## Si28B24N54C8H10 model of amorphous SiBCN with 8 at.% hydrogen, reaction B-C + H2O → B-OH + H-C of one molecule with one B-C bond, bond with min. ETS among those tested
rev-vdW-DF2 on r2SCAN+rVV10 geometries results
remark: barely checked against measurements; the glass is a bond-switching model; this glass's gap and easiest reactions may be those of defects; probably about 0.2 eV too low, to judge by coupled cluster on molecules; the molecule may have easier ways to react
activation barrier ΔE‡ referenced to the molecule's most stable precursor state at the bond: 1.01 eV